DFT results

1. CHNHC adsorbed on Ni(111): rev-vdW-DF2 (remark: this method missed its lab check) formation energy (gas-phase references: CH4, NH3, H2) 3.41 eV
2. O vacancy near the interface of a SiO2 layer on the polar faces of GaN, 1.8 Å into the amorphous SiO2 from interface 2, the N face, (000-1), of GaN against SiO2, at a site bonded to 1 Ga + 1 Si, Fermi level at the VBM of GaN, against O2 molecules: hybrid DFT (HSE06) (remark: one site in one model; the defect moves or rebonds away from this site; not converged with the cell's size; not checked against measurements) formation energy, charge state +2 -0.18 eV, formation energy, charge state +1 2.55 eV